At the r2SCAN level, Ni$_6$Si$_5$ [No. 11] shows a formation enthalpy of -0.46 eV atom⁻¹.
According to r2SCAN, Ba$_8$Sr [No. 63] has an occupation n_5p per Ba atom of 6.0 and a band center ε_5p − E$_F$ of occupied Ba states of -14.75 eV.
According to r2SCAN, Ti$_2$IrPd$_5$ [No. 55] has a real part of the dielectric function at 633 nm of 6.0 and an imaginary permittivity ε″ at 633 nm of 47.
According to r2SCAN, Zr$_3$WMn$_8$ [No. 1] has an average Bader charge of Zr of 1.25 e, an average Bader charge of W of -0.60 e and an average Bader charge of Mn of -0.40 e.
At the r2SCAN level, Rb$_2$PbIn$_2$O$_6$ [No. 12] shows an occupation n_5s per In atom of 0.6, a centre of gravity of the occupied In 5s states with respect to the top of the valence band of -3.95 eV, an occupation n_5p per In atom of 0.7, a centre of gravity of the occupied In 5p states with respect to the top of the valence band of -2.27 eV, an occupation n_2p per O atom of 5.0 and a centre of gravity of the occupied O 2p states with respect to the top of the valence band of -1.38 eV.
At the r2SCAN+rVV10 level, C13H13BrF3NO5 [P-1] shows a ΔE$_{hull}$ of 253 meV/atom, a cohesive energy (E$_{coh}$) of 4.80 eV atom⁻¹ and a density of 1.81 g/cm^3.
At the r2SCAN level, Sr$_5$Cu$_2$N$_4$ [No. 130] shows a band gap E$_g$ neglecting spin-orbit coupling (r2SCAN) of 0.19 eV.
According to r2SCAN, MgPd$_3$In$_3$ [No. 166] has a real part of the dielectric function at 633 nm of -6.3 and an imaginary permittivity ε″ at 633 nm of 6.5.